YbPd2Pt (P4/mmm), +0.8% biaxial strain in the (001) plane by HSE (remark: doubtful: the average over energy may be far from the value at the Fermi level itself, and can even change the other way) → DOS within ~0.2 eV of E_F 1.085 states/eV per atom